First-principles data

In-Zn-O in the amorphous phase (In:Zn at. ratio 1:5), O atom (bonded to 4 Zn at 1.88 to 2.01 Å), quenched structure 4, no defects; r2SCAN with semicore states (remark: such values missed their lab check; a learned potential made the glass); ¹⁷O QCC (C_Q): 1.19 MHz
gas-phase dissociative ionization e⁻ + Zr(SiMe3)(OMe)3 → Zr(SiMe3)(OMe)2 + OCH3⁺ (rearranged) + 2 e⁻; ωB97M-V//ωB97X-D3(BJ) (remark: not checked against measurements); 0 K thermochemical limit for the reaction: 12.34 eV
fluorinated monoclinic HfO2(-111) with a surface F density of 18.3 × 10¹⁴ cm⁻², surface Hf atom (bonded to 3 O and 3 F, and to Cl of the adsorbate; 2.1 Å below the adsorbate-free surface's top heavy atom) beside intact adsorbed TiCl4, surface concentration Γ = 0.76 nm⁻²; PBEsol ΔSCF on r2SCAN+rVV10 geometries (remark: its lab check passed, but had no case like this; the surface is metastable, as it has a lower form; partly dissociated, with a bond stretched by over 18%; a bond of the surface opens; less sure for a transition metal in a compound); EB(Hf 4f7/2) − EB(substrate Hf 4f7/2): 0.74 eV
TaSi2 (P6222), interstitial O, under 1 bar of O2, if no compound forms; RPBE on rescaled r2SCAN geometries (remark: not checked against measurements); log₁₀ ceq (dissolved O atoms per host atom, T = 100 °C): -10.5; log₁₀ ceq (dissolved O atoms per host atom, T = 400 °C): -7.8; log₁₀ ceq (dissolved O atoms per host atom, T = 800 °C): -6.5
wurtzite AlN, Be substitutional on Al, charge 0, spin 1/2, about C3v symmetry, nucleus: Al with 4 N at 1.89 to 1.90 Å, 2.83 Å from the atom with the most spin; HSE (remark: the isotropic part lacks core polarization); isotropic component of the aluminum-27 hyperfine interaction: 6.11 MHz; ²⁷Al anisotropic hyperfine constant b (A∥ = a + 2b): 0.39 MHz
Ru substituting for one Si atom at a depth of 2.6 Å in Si/Ti-terminated Ti5Si3(0001); RPBE on rescaled rev-vdW-DF2 geometries (remark: the same calculation in rev-vdW-DF2 missed its lab check on pure metals; run without spin, though it may be magnetic); substitutional energy of Ru at the Si site (μ_Ru and μ_Si from the pure solids): 1.25 eV
ScAl (Pm-3m), neutral vacancy on the Sc sublattice; PBEsol on r2SCAN geometries (remark: not checked against measurements); defect formation energy with the Sc chemical potential set to bulk Sc: 1.28 eV
PtAl2 (Fm-3m), freestanding 0.42-nm-thick (110)-oriented thin film, 2-layer slab; PBEsol on rescaled r2SCAN geometries; g(EF), electronic density of states per atom at the Fermi level: 0.979 states/(eV atom)
vanadium interstitial in amorphous Ni50Zr50, relaxation started from the biggest holes in the network, averaged over sites; r²SCAN (remark: this method missed its lab check; a learned potential made the glass; single hops understate the barrier to diffusion); Em of the easiest single hop: 1.00 eV
amorphous multicomponent oxide with In, Ga and Zn cations in a mole ratio of 1:4:1, Ga atom (bonded to 4 O; 3.17 Å from the defect) at interstitial H (charge +1; as a hydroxyl; nearest metals Zn at 2.4 Å, Ga at 2.5 Å, Ga at 2.5 Å, In at 2.7 Å and In at 2.8 Å); LAK on r2SCAN geometries (remark: such values missed their lab check; a learned potential made the glass); gallium-71 quadrupolar coupling C_Q: 10.7 MHz
monoclinic ZrO2 (P21/c) alloyed with Ca and Mo at 6.25% and 6.25% of the metal sites, respectively, zero stress, one Zr28Ca2Mo2O64 special quasirandom structure (SQS); GGA-PBEsol; one third of the trace of the static dielectric tensor at fixed strain: 22.6; lowest principal low-frequency permittivity at constant strain, electronic plus ionic: 18.2; intermediate principal clamped static permittivity ε^S: 24.1; highest principal component of the static clamped-strain permittivity: 25.6
SiHI3* → SiHI2* + I* on the Ni-terminated δ-Ni2Si(100) surface (b < a < c setting) with 15.3 Si/nm² preadsorbed, in-plane cell area 1.05 nm²; rev-vdW-DF2 (remark: this method missed its lab check on clean surfaces' barriers); ETS − EIS, with the adsorbed reactant as initial state: 0.40 eV; transition-state energy relative to the separately adsorbed products: 1.53 eV; TS energy vs. gas-phase reactant: -0.36 eV
iridium interstitial in amorphous GeS2, q = -1, midgap Fermi level, mean over the most stable site in each supercell; DD-PBE0 on r2SCAN geometries (remark: not checked against measurements; a learned potential made the glass; the guest binds to a flaw of the glass in some cells); dissolution energy with respect to a free Ir atom: -6.85 eV
GaSb (F-43m), Ga recoil, E_recoil = 11.9 eV, single run, T = 0 K, N = 144 atoms, CN = 4 (Sb), PKA direction [1 1 0.17], 28° off the PKA→Sb bond vector, impact parameter b = 0.5 Å to Ga 4.3 Å ahead; r2SCAN molecular dynamics; time at which the potential energy reaches its maximum: 199.8 fs; distance between the recoiling atom and its original site at the time of maximum PE: 4.29 Å; closest approach between any two gallium atoms in the cell: 2.48 Å; Ga–Sb distance of closest approach in the simulation cell: 1.92 Å; closest approach between any two antimony atoms in the cell: 2.63 Å
initially bare Nb(110), after adsorbing 19.6 S per nm², 0.92 nm² cell; RPBE//r2SCAN+rVV10 (remark: a rebuilt layer, which a real surface needn't reach; r2SCAN+rVV10 missed its lab check on level shifts); E_vac − EF: 4.65 eV; work function change relative to the unmodified surface: 0.27 eV
amorphous multicomponent oxide with In, Ga and Zn cations in a mole ratio of 2:3:1, In atom (with a share of the trapped electrons; neighbours O at 2.13, 2.20, 2.37 and 2.42 Å; nearest metal Zn at 2.82 Å; 5.24 Å from the defect) at interstitial H (charge -1; as a hydroxyl; nearest metals Ga at 2.5 Å, In at 2.7 Å, In at 2.8 Å, In at 3.0 Å and Ga at 3.0 Å); r²SCAN (remark: not checked against measurements; a learned potential made the glass; it may ionize in a larger cell; metals trap two of the electrons, and in HSE06 such forms are almost never as stable as charge +1; without the cell's charged background, about 0.2 eV higher per unit of positive charge; with the core hole its sign may differ); initial-state ΔBE(In 1s) vs. the In mean in the defect-free film: 0.12 eV; initial-state In 1s core-level binding energy shift relative to the same atom in the defect-free structure: 0.12 eV
SiO2 on the polar faces of GaN, Ga atom (bonded to 1 F at 1.77 Å and 3 N at 1.93 to 1.96 Å; bonded to the added F; 0.8 Å into the GaN from the interface at the Ga face (0001) of GaN) at an O vacancy with added 2 F (charge 0; 0.9 Å into the amorphous SiO2 from the interface at the Ga face (0001) of GaN) in a stack; PBEsol ΔSCF on HSE06 geometries (remark: atoms' shifts narrowly missed their lab check; one small model of the interface); Ga 2p BE shift vs. the same atom without the defect: -0.69 eV; Ga 2p core-level shift in the initial-state approximation, with respect to the same atom in the absence of the defect: -0.91 eV; final-state (screening) contribution to the Ga 2p binding energy shift relative to the same atom in the defect-free structure: 0.22 eV
zincblende InP (F-43m), Os substitutional on In, net magnetization 0 μB (q = +1), 1 μB (q = 0); r²SCAN; mass-weighted lattice relaxation ΔQ between the +1 and 0 charge states: 2.23 amu^½ Å; ΔR_max between charge states +1 and 0: 0.10 Å
anatase cell of 16 TiO2 units with bismuth replacing 1 of the titanium atoms and 1 H in the interstices, cell relaxed to zero stress, most favorable configuration found, in space group Pm; LDA (remark: not checked against measurements); calculated band gap Eg: 1.26 eV
an extra F atom in amorphous Ta50Si20N30, mean over cells, at the highest saddle of the easiest endless path; r²SCAN (remark: a learned potential made the glass); F–host nearest-neighbor distance: 2.05 Å; first-shell coordination number of F: 4.3
gas-phase proton-transfer reaction SiCl(CH3)2(OCH3) + CH3OH → SiCl(CH3)(OCH3)2 + CH4; PBE0-D3(BJ)//ωB97X-D3(BJ); ΔH_rxn at 298 K: -106.6 kJ mol⁻¹
ZnO (P63mc) with Ce on 2.78% of the Zn sites (1.2×10²¹ cm⁻³), periodic array of neutral dopants, at the undoped r2SCAN lattice, site symmetry m, no spin-orbit coupling; r²SCAN (remark: the same calculation in HSE06 missed its lab check; another form is close in energy, and other methods may prefer it); calculated Δ(EC − EV) of the pristine host with the same density n of jellium-compensated electrons: -0.025 eV; shift of the absorption edge to higher energy in the dopant-free host with the same number of extra electrons in jellium: 1.335 eV; electron optical effective mass (undoped host, same electron concentration, jellium background): 0.469 m_e; bare plasma frequency ωp of the dopant-free host with equally many electrons in jellium: 1.86 eV
amorphous multicomponent oxide with In, Ga and Zn cations in a mole ratio of 2:1:2, In atom (bonded to 5 O; to 6 O without the defect; 3.95 Å from the defect) at an O vacancy holding one H (charge +1; as H on metal; the missing O was bonded to 2 Ga and 1 Zn; nearest metals Ga at 1.7 Å, Zn at 2.1 Å, Ga at 2.8 Å, Zn at 2.9 Å and In at 3.4 Å); HSE06 on r2SCAN geometries (remark: such values missed their lab check, which had only other elements; a learned potential made the glass; includes a lasting rearrangement of the glass); indium-115 quadrupolar coupling C_Q: 170 MHz
H diffusing outward at the Mo(111) surface, the least strongly bound of 15.5 H/nm² adsorbed atoms (8 per cell), the others staying on the surface, from its preferred site 2.15 to 4.3 Å below the surface up to its preferred site in the top 2.15 Å, without quantum tunnelling; rev-vdW-DF2 + harmonic transition-state theory (remark: not checked against measurements; the saddle leads to a state with another adatom moved); log₁₀(k/s⁻¹) at 200 °C: 10.9; log₁₀(k/s⁻¹) at 300 °C: 11.4; log₁₀(k/s⁻¹) at 400 °C: 11.7
sapphire (Al2O3), Na substitutional on Al, net magnetization 2 μB (q = 0), 1 μB (q = -1); HISS (remark: the carrier changes its orbital on the way; such barriers missed their lab check, and real ones can be far lower); Eb (Marcus), hole capture, q = -1: 0.00 eV
aqueous cleavage of the Si-N bond of Si(OSi(OH)3)(OH)2-NHSiH3 (a cluster model of nitride with silica on it) by water (helped by NH3), 3 extra explicit H2O, [etchant] = 1 M, associative pathway; r2SCAN-D4/SMD//B3LYP-D4 (remark: this method missed its lab check; the change with temperature is unreliable; ωB97M-V's Si-N barriers are far below those from measured etch rates); log₁₀(k_TST/s⁻¹) per bond (80 °C, [etchant] = 1 M): 4.9
gas-phase dissociative ionization e⁻ + Pd(OH)(Me-amd) → Pd(Me-amd)⁺ + OH + 2 e⁻, Me-amd: N,N'-dimethylacetamidinato; PBE0-D3(BJ)//ωB97X-D3(BJ) (remark: not checked against measurements); 0 K thermochemical limit for the reaction: 9.47 eV
reaction CH3OH* → CH3* + OH* on Ru(10-15) precovered with 1.2 dmbd per nm², 1.69 nm² cell, dmbd: 2,3-dimethylbutadiene; optB88-vdW//rev-vdW-DF2 (remark: not checked against measurements); reaction energy at infinite separation of the adsorbed species: -1.44 eV
In-Zn-O in the amorphous phase (In:Zn at. ratio 2:1), Zn atom (bonded to 4 O at 1.97 to 2.04 Å), quenched structure 7, no defects; r2SCAN with semicore states (remark: such values missed their lab check; a learned potential made the glass); ⁶⁷Zn NMR quadrupolar coupling parameter C_Q: 14.7 MHz
melt-quenched amorphous InGaZnO4 (quench rate 270 K/ps), metal atom (of those within 4 Å) whose 1s level changes most at an O vacancy (charge +2); HSE06 on r2SCAN geometries (remark: such values missed their lab check; a learned potential made the glass; some sites include a lasting rearrangement of the glass); average magnitude of C_Q(⁶⁷Zn) over 12 such Zn sites: 39.9 MHz; unsigned ⁶⁷Zn QCC (C_Q), min. over 12 Zn sites: 15.4 MHz; largest absolute ⁶⁷Zn quadrupole coupling constant C_Q among 12 sites occupied by Zn: 60.0 MHz; SD (1σ) of abs(C_Q) for ⁶⁷Zn over 12 Zn sites: 14.6 MHz; mean abs(C_Q) of ⁶⁷Zn over 7 sites coordinated by 4 O: 30.2 MHz
O interstitial in amorphous In-Ga-Zn-O (In:Ga:Zn = 4:1:1), at a site where it rests at charge 0 as a peroxide ion, with O bonded to In at 2.32 Å, In at 2.35 Å, Zn at 2.49 Å, and O bonded to In at 2.24 Å, In at 2.27 Å, In at 2.62 Å; HSE (remark: a learned potential made the glass; not checked against measurements, and a related check on crystals missed; a single hole may be bound too weakly; one site in one model; includes a lasting rearrangement of the glass); (2-/-) thermodynamic transition level below the conduction band edge: 1.16 eV; (2-/-) thermodynamic transition level above the valence band edge: 1.13 eV
IrO(chd)* → Ir(chd)* + O* over the Ir(100) slab, chd: 1,3-cyclohexadiene; RPBE//rev-vdW-DF2; ETS − EIS, with the adsorbed reactant as initial state: 0.62 eV